Simulation summary

[DFT (r2SCAN)] YNiGa3Al (space group #63): R(450 nm) = 58 %, R(550 nm) = 58 %, R(633 nm) = 59 %, R(650 nm) = 59 %